Computed values

Q: What does r2SCAN+rVV10 give for cubic sodium copper telluride NaCuTe (F-43m) (temperature: 300)?
A: The lattice thermal conductivity along c at 300 K by the Boltzmann equation in r2SCAN is 0.86 W/(m K).

Q: What does r2SCAN meta-GGA give for cubic intermetallic Th$_{3}$Ni$_{3}$Bi$_{4}$ (I-43d) (temperature: 300)?
A: The lattice thermal conductivity along c at 300 K by the Boltzmann equation in r2SCAN is 3.70 W/(m K).